Relaxed structures from a DFT study of MoO2(acac)2 adsorbed on Mo(110) precovered with 1.1 acac per nm²

They can include metastable forms and reference structures, such as a clean host or a free molecule. Learned potentials proposed many of the starting structures, and made any amorphous part.

A slab (C20H28Mo101O10), relaxed in rev-vdW-DF2 with the first 50 atoms held:
159
Lattice="13.6343 0 0 -4.5448 12.8545 0 0 0 25" pbc="T T F"
Mo 0 0 6
Mo 2.727 0 6
Mo 5.454 0 6
Mo 8.181 0 6
Mo 10.907 0 6
Mo -0.909 2.571 6
Mo 1.818 2.571 6
Mo 4.545 2.571 6
Mo 7.272 2.571 6
Mo 9.998 2.571 6
Mo -1.818 5.142 6
Mo 0.909 5.142 6
Mo 3.636 5.142 6
Mo 6.363 5.142 6
Mo 9.089 5.142 6
Mo -2.727 7.713 6
Mo 0 7.713 6
Mo 2.727 7.713 6
Mo 5.454 7.713 6
Mo 8.181 7.713 6
Mo -3.636 10.284 6
Mo -0.909 10.284 6
Mo 1.818 10.284 6
Mo 4.545 10.284 6
Mo 7.272 10.284 6
Mo 0.909 1.286 8.226
Mo 3.636 1.286 8.226
Mo 6.363 1.286 8.226
Mo 9.089 1.286 8.226
Mo 11.816 1.286 8.226
Mo 0 3.856 8.226
Mo 2.727 3.856 8.226
Mo 5.454 3.856 8.226
Mo 8.181 3.856 8.226
Mo 10.907 3.856 8.226
Mo -0.909 6.427 8.226
Mo 1.818 6.427 8.226
Mo 4.545 6.427 8.226
Mo 7.272 6.427 8.226
Mo 9.999 6.427 8.226
Mo -1.818 8.998 8.226
Mo 0.909 8.998 8.226
Mo 3.636 8.998 8.226
Mo 6.363 8.998 8.226
Mo 9.089 8.998 8.226
Mo -2.727 11.569 8.226
Mo 0 11.569 8.226
Mo 2.727 11.569 8.226
Mo 5.454 11.569 8.226
Mo 8.181 11.569 8.226
Mo 4.537 2.536 10.417
Mo 9.975 2.581 10.435
Mo 0.921 5.173 10.43
Mo 11.795 5.159 10.445
Mo 0.009 7.721 10.448
Mo 2.754 7.68 10.437
Mo 5.445 7.684 10.448
Mo 8.195 7.715 10.446
Mo 0.907 12.821 10.416
Mo 6.382 12.85 10.424
Mo 0.01 0.018 10.482
Mo 2.71 0 10.46
Mo -0.911 2.583 10.468
Mo 1.821 2.58 10.472
Mo 7.257 2.58 10.466
Mo 3.661 5.102 10.462
Mo 6.364 5.139 10.476
Mo 9.107 5.153 10.458
Mo -2.714 7.704 10.475
Mo -0.908 10.275 10.453
Mo 1.831 10.258 10.465
Mo 4.558 10.287 10.491
Mo 7.275 10.308 10.493
Mo 9.985 10.29 10.472
Mo 3.631 12.847 10.454
Mo 3.679 1.213 12.528
Mo -0.017 3.941 12.547
Mo 1.868 6.453 12.533
Mo 6.39 1.272 12.638
Mo 9.145 1.286 12.569
Mo 11.74 1.354 12.576
Mo 2.708 3.782 12.648
Mo 8.187 3.896 12.633
Mo 7.288 6.425 12.591
Mo -1.783 9.001 12.591
Mo 0.9 8.999 12.59
Mo 6.397 8.966 12.597
Mo 9.168 9.014 12.579
Mo 0.047 11.542 12.586
Mo -2.665 11.552 12.588
Mo 2.714 11.615 12.647
Mo 5.379 3.774 12.693
Mo 10.896 3.868 12.726
Mo -0.879 6.399 12.739
Mo 4.543 6.421 12.668
Mo 10.029 6.402 12.678
Mo 3.68 9.003 12.677
Mo 8.261 11.594 12.749
Mo 5.445 11.703 12.702
Mo 0.924 1.259 12.811
O 1.258 3.086 13.922
O 12.95 0.518 13.961
O 7.805 2.128 14.068
O 5.896 6.345 14.327
O 6.736 11.134 14.274
O 3.993 11.396 14.295
C 6.644 4.093 14.481
C 6.537 2.623 14.55
C 5.533 5.027 14.645
C 11.284 5.438 14.62
H 9.278 6.566 14.61
O 11.218 4.031 14.728
H 7.674 4.505 14.705
C 5.173 9.302 14.726
C 6.536 9.797 14.656
C 3.9 10.024 14.662
Mo -0.594 2.532 14.787
C -1.051 6.046 15.007
H -1.108 7.123 15.22
C 10.084 6.11 15.284
H 5.112 8.345 15.252
H 8.573 9.514 15.331
H 6.167 0.787 15.621
H 3.773 5.722 15.642
H 1.948 10.213 15.569
C 7.542 9.293 15.664
C 6.074 1.872 15.779
C 4.565 4.975 15.803
C -0.11 5.378 15.828
H 7.435 8.208 15.803
C 2.944 9.814 15.815
O 0.779 1.458 15.891
H 4.083 3.993 15.893
H 9.536 5.354 15.867
H 10.395 6.94 15.933
O 11.572 1.78 16.002
H 5.019 2.089 15.991
O -0.053 4.113 16.012
H 2.845 8.741 16.035
H 1.06 7.166 16.141
H -2.344 12.087 16.243
H 5.246 12.617 16.245
C 0.5 0.446 16.648
C 0.86 6.202 16.631
H 7.39 9.792 16.64
C 11.648 0.691 16.686
H 6.683 2.157 16.657
H 3.316 10.326 16.723
H 5.084 5.209 16.752
H 1.796 5.648 16.775
C 12.847 0.032 17.006
C 10.325 0.143 17.134
C -2.837 12.543 17.119
H 2.433 0.383 17.569
H 9.711 0.948 17.562
H 0.428 6.401 17.625
H 8.226 11.996 17.63
H -3.092 11.757 17.84
H 5.89 12.182 17.86

A slab (C20H28Mo101O10), relaxed in rev-vdW-DF2 with the first 50 atoms held:
159
Lattice="13.6343 0 0 -4.5448 12.8545 0 0 0 25" pbc="T T F"
Mo 0 0 6
Mo 2.727 0 6
Mo 5.454 0 6
Mo 8.181 0 6
Mo 10.907 0 6
Mo -0.909 2.571 6
Mo 1.818 2.571 6
Mo 4.545 2.571 6
Mo 7.272 2.571 6
Mo 9.998 2.571 6
Mo -1.818 5.142 6
Mo 0.909 5.142 6
Mo 3.636 5.142 6
Mo 6.363 5.142 6
Mo 9.089 5.142 6
Mo -2.727 7.713 6
Mo 0 7.713 6
Mo 2.727 7.713 6
Mo 5.454 7.713 6
Mo 8.181 7.713 6
Mo -3.636 10.284 6
Mo -0.909 10.284 6
Mo 1.818 10.284 6
Mo 4.545 10.284 6
Mo 7.272 10.284 6
Mo 0.909 1.286 8.226
Mo 3.636 1.286 8.226
Mo 6.363 1.286 8.226
Mo 9.089 1.286 8.226
Mo 11.816 1.286 8.226
Mo 0 3.856 8.226
Mo 2.727 3.856 8.226
Mo 5.454 3.856 8.226
Mo 8.181 3.856 8.226
Mo 10.907 3.856 8.226
Mo -0.909 6.427 8.226
Mo 1.818 6.427 8.226
Mo 4.545 6.427 8.226
Mo 7.272 6.427 8.226
Mo 9.999 6.427 8.226
Mo -1.818 8.998 8.226
Mo 0.909 8.998 8.226
Mo 3.636 8.998 8.226
Mo 6.363 8.998 8.226
Mo 9.089 8.998 8.226
Mo -2.727 11.569 8.226
Mo 0 11.569 8.226
Mo 2.727 11.569 8.226
Mo 5.454 11.569 8.226
Mo 8.181 11.569 8.226
Mo -0.91 2.58 10.449
Mo 1.837 2.56 10.434
Mo 4.556 2.589 10.437
Mo 7.253 2.567 10.439
Mo 9.982 2.564 10.45
Mo -2.707 7.727 10.407
Mo 0.02 7.725 10.431
Mo 5.458 7.736 10.424
Mo 8.196 7.681 10.421
Mo 4.545 10.302 10.415
Mo 7.258 10.272 10.421
Mo 9.989 10.265 10.422
Mo 2.715 0.009 10.473
Mo 5.442 0.006 10.462
Mo 10.904 0.01 10.466
Mo 0.894 5.135 10.461
Mo 6.366 5.136 10.46
Mo 9.106 5.12 10.493
Mo 11.803 5.14 10.495
Mo 3.612 5.15 10.501
Mo 2.725 7.708 10.51
Mo -0.91 10.314 10.459
Mo 1.831 10.279 10.484
Mo -4.53 12.844 10.48
Mo 3.624 12.84 10.465
Mo 8.992 1.322 12.539
Mo -1.725 8.946 12.524
Mo 6.363 9.012 12.507
Mo 8.168 11.53 12.543
Mo 6.331 1.29 12.599
Mo -0.004 3.783 12.59
Mo 5.525 3.826 12.591
Mo 2.767 3.896 12.633
Mo 7.244 6.459 12.593
Mo 0.851 8.988 12.638
Mo 9.133 8.99 12.626
Mo -0.002 11.567 12.648
Mo 2.731 11.585 12.609
Mo 3.623 1.317 12.656
Mo 11.777 1.277 12.684
Mo 0.864 1.352 12.686
Mo 10.9 3.691 12.742
Mo 8.188 3.919 12.687
Mo -0.952 6.405 12.675
Mo 1.73 6.404 12.7
Mo 4.678 6.457 12.669
Mo 9.96 6.561 12.662
Mo 3.678 9.017 12.706
Mo 5.431 11.598 12.664
Mo -2.684 11.499 12.753
O 9.446 10.587 13.92
O 6.914 12.51 13.913
O -1.272 4.149 14.224
O 9.598 4.282 14.31
O 2.679 5.356 14.278
O 1.593 7.905 14.262
C -1.441 12.303 14.613
C 2.713 0.927 14.681
O 1.281 1.102 14.669
C -1.214 5.483 14.698
C 9.771 5.642 14.668
C 3.875 5.98 14.69
C 2.842 8.428 14.688
H -0.313 12.196 14.681
C 11.131 6.165 14.763
C 3.91 7.432 14.786
Mo 8.949 12.414 14.826
H 4.866 4.162 15.337
H -2.461 7.1 15.333
H 7.74 5.879 15.356
H 4.778 7.784 15.351
H 0.697 5.172 15.649
H -0.405 10.007 15.622
H 1.982 10.199 15.564
C -2.034 11.434 15.601
C 4.637 5.174 15.713
C 8.766 6.095 15.703
C 2.695 9.404 15.832
H 4.348 1.616 15.929
C 3.249 1.66 15.9
H 2.945 2.716 15.867
C -0.265 5.659 15.858
H 8.847 7.176 15.886
O 12.688 1.041 16.003
H 5.583 5.665 15.973
H -0.069 6.727 16.031
O 7.822 11.094 15.955
H 3.658 9.883 16.053
O -3.199 11.675 16.08
H 10.63 2.827 16.206
C -1.29 10.281 16.21
H -1.959 9.413 16.307
H 4.031 5.064 16.634
H 6.022 9.407 16.619
C 11.598 0.994 16.689
H 8.925 5.552 16.655
H 2.334 8.89 16.745
C 6.847 11.374 16.748
H 2.842 1.214 16.828
H -0.696 5.223 16.779
C 11.054 2.331 17.098
C 6.397 12.664 17.055
H -0.976 10.569 17.229
C 6.214 10.169 17.389
H 11.871 2.97 17.463
H 5.52 12.752 17.695
H 10.27 2.245 17.861
H 5.285 10.415 17.916
H 6.925 9.73 18.107

A slab (C20H28Mo101O10), relaxed in rev-vdW-DF2 with the first 50 atoms held:
159
Lattice="13.6343 0 0 -4.5448 12.8545 0 0 0 25" pbc="T T F"
Mo 0 0 6
Mo 2.727 0 6
Mo 5.454 0 6
Mo 8.181 0 6
Mo 10.907 0 6
Mo -0.909 2.571 6
Mo 1.818 2.571 6
Mo 4.545 2.571 6
Mo 7.272 2.571 6
Mo 9.998 2.571 6
Mo -1.818 5.142 6
Mo 0.909 5.142 6
Mo 3.636 5.142 6
Mo 6.363 5.142 6
Mo 9.089 5.142 6
Mo -2.727 7.713 6
Mo 0 7.713 6
Mo 2.727 7.713 6
Mo 5.454 7.713 6
Mo 8.181 7.713 6
Mo -3.636 10.284 6
Mo -0.909 10.284 6
Mo 1.818 10.284 6
Mo 4.545 10.284 6
Mo 7.272 10.284 6
Mo 0.909 1.286 8.226
Mo 3.636 1.286 8.226
Mo 6.363 1.286 8.226
Mo 9.089 1.286 8.226
Mo 11.816 1.286 8.226
Mo 0 3.856 8.226
Mo 2.727 3.856 8.226
Mo 5.454 3.856 8.226
Mo 8.181 3.856 8.226
Mo 10.907 3.856 8.226
Mo -0.909 6.427 8.226
Mo 1.818 6.427 8.226
Mo 4.545 6.427 8.226
Mo 7.272 6.427 8.226
Mo 9.999 6.427 8.226
Mo -1.818 8.998 8.226
Mo 0.909 8.998 8.226
Mo 3.636 8.998 8.226
Mo 6.363 8.998 8.226
Mo 9.089 8.998 8.226
Mo -2.727 11.569 8.226
Mo 0 11.569 8.226
Mo 2.727 11.569 8.226
Mo 5.454 11.569 8.226
Mo 8.181 11.569 8.226
Mo 5.474 0.025 10.433
Mo 4.559 2.563 10.432
Mo 9.989 2.575 10.449
Mo 12.705 2.574 10.421
Mo 9.118 5.138 10.414
Mo -2.717 7.7 10.448
Mo 2.729 7.73 10.421
Mo 8.164 7.671 10.378
Mo 0.008 7.75 10.431
Mo 1.813 10.295 10.447
Mo 4.544 10.275 10.448
Mo -1.79 12.844 10.427
Mo 8.184 0.009 10.451
Mo 1.83 2.57 10.466
Mo 7.257 2.586 10.508
Mo -1.806 5.132 10.481
Mo 0.893 5.145 10.493
Mo 6.354 5.121 10.501
Mo 3.63 5.16 10.481
Mo 5.441 7.703 10.457
Mo -0.922 10.304 10.472
Mo 7.258 10.265 10.458
Mo 9.993 10.273 10.48
Mo -4.518 12.829 10.476
Mo 6.378 12.847 10.457
Mo 0.82 1.307 12.546
Mo 11.802 1.273 12.541
Mo 8.975 8.873 12.491
Mo 0.948 8.986 12.537
Mo 9.148 1.271 12.601
Mo 2.728 3.773 12.61
Mo 4.491 6.439 12.649
Mo 7.276 6.375 12.627
Mo -0.839 6.513 12.648
Mo 10.046 6.48 12.638
Mo 3.675 8.989 12.586
Mo 6.304 9.041 12.648
Mo 2.758 11.584 12.597
Mo 5.386 11.636 12.577
Mo 3.65 1.232 12.687
Mo 6.435 1.336 12.659
Mo 0.004 3.729 12.709
Mo 5.332 3.828 12.705
Mo 8.337 3.883 12.669
Mo 10.927 3.961 12.677
Mo 1.82 6.44 12.717
Mo -1.838 9.059 12.75
Mo -2.653 11.612 12.701
Mo 0.181 11.579 12.659
Mo 8.206 11.527 12.808
O 10.282 8.126 13.998
O 7.738 9.732 14.001
O 2.016 0.386 14.058
O 6.312 2.8 14.277
O 1.474 4.056 14.266
O -1.272 4.239 14.315
O 5.183 5.326 14.28
O -1.743 10.574 14.418
Mo 9.744 10.136 14.485
C 6.443 5.868 14.644
C 7.506 3.436 14.685
C 7.527 4.89 14.745
C 1.576 5.404 14.69
C -1.078 5.59 14.674
C 0.291 6.122 14.714
C 3.166 0.767 14.787
C -0.485 11.143 14.775
C -0.388 12.574 14.891
O 8.821 11.936 14.973
H 8.385 5.264 15.312
H 0.337 7.04 15.31
H 0.417 9.253 15.296
H 5.063 0.049 15.411
H 11.262 0.677 15.351
H 8.41 1.611 15.41
H 12.757 1.617 15.519
H 10.575 5.775 15.516
H 5.591 7.657 15.501
H 2.218 2.494 15.648
C 8.256 2.655 15.737
H 3.437 5.097 15.746
C 0.29 10.265 15.721
C -2.019 6.031 15.769
C 6.344 6.893 15.752
C 2.933 1.711 15.929
H 9.241 3.103 15.931
C 2.454 5.559 15.91
H -1.974 7.116 15.933
H 7.309 7.405 15.892
H 1.291 10.678 15.907
C 12.145 0.833 16.004
H 2.613 6.625 16.131
C 8.375 12.416 16.104
H 3.882 2.193 16.208
O 9.68 9.784 16.549
H 7.679 2.635 16.682
H -1.754 5.512 16.71
H 6.056 6.412 16.706
H -0.247 10.166 16.684
H 2.547 1.163 16.81
H 1.972 5.087 16.787
H 11.807 1.191 16.984
C 8.613 11.782 17.325
C 9.22 10.522 17.499
H 8.243 12.282 18.218
H 8.783 8.981 18.915
C 9.339 9.931 18.877
H -3.241 9.693 19.085
H 8.958 10.603 19.655

A slab (C20H28Mo101O10), relaxed in rev-vdW-DF2 with the first 50 atoms held:
159
Lattice="13.6343 0 0 -4.5448 12.8545 0 0 0 32.5" pbc="T T F"
Mo 0 0 6
Mo 2.727 0 6
Mo 5.454 0 6
Mo 8.181 0 6
Mo 10.907 0 6
Mo -0.909 2.571 6
Mo 1.818 2.571 6
Mo 4.545 2.571 6
Mo 7.272 2.571 6
Mo 9.998 2.571 6
Mo -1.818 5.142 6
Mo 0.909 5.142 6
Mo 3.636 5.142 6
Mo 6.363 5.142 6
Mo 9.089 5.142 6
Mo -2.727 7.713 6
Mo 0 7.713 6
Mo 2.727 7.713 6
Mo 5.454 7.713 6
Mo 8.181 7.713 6
Mo -3.636 10.284 6
Mo -0.909 10.284 6
Mo 1.818 10.284 6
Mo 4.545 10.284 6
Mo 7.272 10.284 6
Mo 0.909 1.286 8.227
Mo 3.636 1.286 8.227
Mo 6.363 1.286 8.227
Mo 9.089 1.286 8.227
Mo 11.816 1.286 8.227
Mo 0 3.856 8.227
Mo 2.727 3.856 8.227
Mo 5.454 3.856 8.227
Mo 8.181 3.856 8.227
Mo 10.907 3.856 8.227
Mo -0.909 6.427 8.227
Mo 1.818 6.427 8.227
Mo 4.545 6.427 8.227
Mo 7.272 6.427 8.227
Mo 9.999 6.427 8.227
Mo -1.818 8.998 8.227
Mo 0.909 8.998 8.227
Mo 3.636 8.998 8.227
Mo 6.363 8.998 8.227
Mo 9.089 8.998 8.227
Mo -2.727 11.569 8.227
Mo 0 11.569 8.227
Mo 2.727 11.569 8.227
Mo 5.454 11.569 8.227
Mo 8.181 11.569 8.227
Mo 2.721 0.005 10.445
Mo 1.831 2.6 10.414
Mo 4.565 2.567 10.448
Mo 10.018 2.589 10.438
Mo 0.923 5.149 10.434
Mo 9.103 5.147 10.42
Mo 3.646 5.153 10.443
Mo 1.82 10.264 10.447
Mo 7.279 10.269 10.441
Mo 0.914 12.827 10.438
Mo 6.359 12.831 10.438
Mo 13.617 0.004 10.494
Mo -0.901 2.557 10.5
Mo 7.267 2.554 10.493
Mo -1.793 5.134 10.48
Mo 6.379 5.13 10.479
Mo -0.002 7.709 10.465
Mo 2.728 7.712 10.458
Mo 5.457 7.711 10.459
Mo 8.179 7.707 10.453
Mo 10.907 7.71 10.455
Mo -0.908 10.278 10.453
Mo 4.538 10.281 10.468
Mo 9.99 10.286 10.469
Mo 3.615 12.851 10.477
Mo 9.178 1.249 12.611
Mo 3.634 1.252 12.558
Mo 2.758 3.862 12.554
Mo 5.394 3.875 12.628
Mo 10.844 3.888 12.607
Mo 1.816 6.42 12.58
Mo 4.555 6.442 12.593
Mo 7.274 6.438 12.592
Mo 9.995 6.43 12.576
Mo -0.909 6.451 12.597
Mo -1.816 8.986 12.606
Mo 0.934 9.009 12.588
Mo 3.635 8.993 12.606
Mo 6.387 8.997 12.593
Mo 9.096 9.008 12.601
Mo -2.683 11.517 12.604
Mo -0.002 11.55 12.562
Mo 5.496 11.495 12.565
Mo 11.715 1.249 12.716
Mo 1.03 1.306 12.657
Mo 6.264 1.263 12.717
Mo 0.051 3.841 12.703
Mo 8.23 3.839 12.701
Mo 2.758 11.568 12.669
Mo 8.234 11.59 12.684
O 7.297 0.208 14.24
O 6.288 2.796 14.198
O 11.655 2.794 14.21
O 12.673 0.219 14.291
C 0.253 0.825 14.689
C 8.492 0.797 14.697
C -0.738 3.285 14.699
C 7.527 3.252 14.725
C 8.555 2.228 14.825
C 0.309 2.273 14.803
H 4.864 11.763 15.224
H -3.396 11.815 15.33
H 1.181 2.611 15.371
H 9.455 2.562 15.352
H 6.697 5.047 15.591
H -1.601 5.067 15.554
C 4.739 12.782 15.64
C -3.525 12.851 15.691
H 10.282 0.351 15.819
C -0.917 4.254 15.842
H 2.015 0.422 15.875
C 7.374 4.225 15.868
H 0.049 4.701 16.119
H 8.351 4.655 16.129
H 4.213 12.686 16.607
H -4.08 12.806 16.648
H 12.296 3.734 16.724
H 6.97 3.716 16.763
H -0.628 4.3 18.962
H -0.113 2.69 19.48
O 8.97 1.325 19.748
C -0.355 3.7 19.844
O 11.069 3.034 20.271
H 0.525 4.143 20.322
O 8.374 3.898 20.408
C 12.107 3.628 20.776
Mo 9.236 2.524 20.931
C -1.469 4.172 22.05
O 10.473 1.083 22.112
O 7.855 1.938 22.277
H -0.539 4.648 22.357
O 9.954 3.656 22.719
C 11.081 4.175 22.961
C 10.206 0.443 23.167
H 7.692 12.61 23.224
H 5.769 0.736 23.344
C 7.853 1.191 23.338
H 6.475 11.369 23.64
C 6.748 12.43 23.749
C 8.944 0.482 23.814
C 6.525 1.139 24.035
H -1.905 5.817 24.208
H 6.21 2.16 24.294
C 11.267 4.825 24.309
H 4.268 12.747 24.721
H 10.301 4.911 24.819
H 6.87 12.625 24.824
H 6.558 0.521 24.939
H 11.945 4.211 24.924

A slab (C10H14Mo100O4), relaxed in rev-vdW-DF2 with the first 50 atoms held:
128
Lattice="13.6343 0 0 -4.5448 12.8545 0 0 0 25" pbc="T T F"
Mo 0 0 6
Mo 2.727 0 6
Mo 5.454 0 6
Mo 8.181 0 6
Mo 10.907 0 6
Mo -0.909 2.571 6
Mo 1.818 2.571 6
Mo 4.545 2.571 6
Mo 7.272 2.571 6
Mo 9.998 2.571 6
Mo -1.818 5.142 6
Mo 0.909 5.142 6
Mo 3.636 5.142 6
Mo 6.363 5.142 6
Mo 9.089 5.142 6
Mo -2.727 7.713 6
Mo 0 7.713 6
Mo 2.727 7.713 6
Mo 5.454 7.713 6
Mo 8.181 7.713 6
Mo -3.636 10.284 6
Mo -0.909 10.284 6
Mo 1.818 10.284 6
Mo 4.545 10.284 6
Mo 7.272 10.284 6
Mo 0.909 1.286 8.226
Mo 3.636 1.286 8.226
Mo 6.363 1.286 8.226
Mo 9.089 1.286 8.226
Mo 11.816 1.286 8.226
Mo 0 3.856 8.226
Mo 2.727 3.856 8.226
Mo 5.454 3.856 8.226
Mo 8.181 3.856 8.226
Mo 10.907 3.856 8.226
Mo -0.909 6.427 8.226
Mo 1.818 6.427 8.226
Mo 4.545 6.427 8.226
Mo 7.272 6.427 8.226
Mo 9.999 6.427 8.226
Mo -1.818 8.998 8.226
Mo 0.909 8.998 8.226
Mo 3.636 8.998 8.226
Mo 6.363 8.998 8.226
Mo 9.089 8.998 8.226
Mo -2.727 11.569 8.226
Mo 0 11.569 8.226
Mo 2.727 11.569 8.226
Mo 5.454 11.569 8.226
Mo 8.181 11.569 8.226
Mo 1.814 2.583 10.448
Mo 4.548 2.554 10.432
Mo 9.976 2.571 10.442
Mo 12.704 2.564 10.442
Mo 9.106 5.16 10.436
Mo 0.022 7.735 10.42
Mo 2.731 7.727 10.42
Mo 8.19 7.717 10.419
Mo -0.912 10.292 10.449
Mo -1.813 12.847 10.443
Mo 0.917 12.843 10.446
Mo 8.174 0.008 10.472
Mo 7.252 2.577 10.496
Mo -1.8 5.125 10.49
Mo 0.892 5.143 10.504
Mo 6.356 5.126 10.509
Mo 3.628 5.156 10.483
Mo -2.718 7.71 10.452
Mo 5.469 7.698 10.474
Mo 1.823 10.294 10.457
Mo 4.545 10.28 10.453
Mo 7.267 10.275 10.458
Mo 9.994 10.285 10.451
Mo -4.543 12.852 10.451
Mo 6.356 12.851 10.452
Mo 3.614 1.259 12.546
Mo 0.887 1.223 12.562
Mo 9.147 1.254 12.604
Mo 11.807 1.256 12.554
Mo 2.719 3.752 12.612
Mo 4.479 6.44 12.631
Mo 9.962 6.485 12.565
Mo -1.823 9.028 12.58
Mo 0.923 9.026 12.556
Mo 3.639 8.991 12.571
Mo 6.355 9.018 12.595
Mo 9.072 9 12.582
Mo -2.731 11.546 12.605
Mo 8.18 11.548 12.594
Mo 0.006 11.583 12.586
Mo 2.734 11.588 12.601
Mo 5.45 11.556 12.601
Mo 6.402 1.304 12.666
Mo -0.013 3.711 12.713
Mo 5.338 3.815 12.711
Mo 8.313 3.866 12.656
Mo 10.919 3.915 12.664
Mo 7.31 6.421 12.704
Mo 1.795 6.461 12.709
Mo -0.92 6.558 12.657
O 1.444 4.12 14.228
O 5.26 5.333 14.224
O 6.311 2.773 14.273
O -1.308 4.301 14.28
C 7.512 3.379 14.69
C 1.522 5.454 14.697
C -1.119 5.646 14.666
C 6.505 5.829 14.698
C 7.555 4.821 14.809
C 0.242 6.156 14.767
H 8.431 1.514 15.296
H 10.477 5.933 15.318
H 0.295 7.082 15.348
H 8.417 5.163 15.388
H 5.637 7.603 15.567
C 8.287 2.542 15.678
H 3.425 5.141 15.669
C -2.131 6.109 15.686
C 6.344 6.805 15.841
H 9.276 2.975 15.877
C 2.45 5.597 15.88
H -2.025 7.183 15.89
H 2.609 6.659 16.115
H 7.309 7.273 16.082
H 7.73 2.466 16.63
H 11.63 5.548 16.631
H 5.967 6.29 16.744
H 2.009 5.104 16.766
